r2SCAN run on lithium silver chloride (LiAg5Cl8) (space group I-4) finished: resistivity × MFP, worst axis = 82.0 ×10⁻¹⁶ Ω m²
r²SCAN shifted to the HSE06 gap run on LiCd2GaO4 (space group I-4) finished: calculated energy difference ΔE (absorption onset minus band gap) = 0.04 eV, E_onset (direct absorption, α = 10/μm) = 3.19 eV, direct optical absorption coefficient α at λ = 589 nm = 0.00 per μm, maximum theoretical PV efficiency for a 0.5-micrometer-thick absorber (direct absorption only) = 10.8 %
r2SCAN run on W2Rh9Zn (space group P4/mmm) finished: imaginary dielectric function ε2 (interband only) at 3 eV = 26, imaginary dielectric function ε2 (interband only) at 5 eV = 7.3
r²SCAN+rVV10 run on La8As3PTe4 (space group R-3m) finished: electric field gradient (EFG) Vzz at arsenic nuclei = 1.00 ×10²¹ V/m², arsenic electric field gradient (EFG) asymmetry parameter = 0.10, As quadrupolar coupling constant CQ (absolute value) = 7.53 MHz, maximum arsenic nuclear quadrupole resonance (NQR) frequency = 3.77 MHz, electric field gradient (EFG) Vzz at phosphorus nuclei = 0.39 ×10²¹ V/m², phosphorus electric field gradient (EFG) asymmetry parameter = 0.00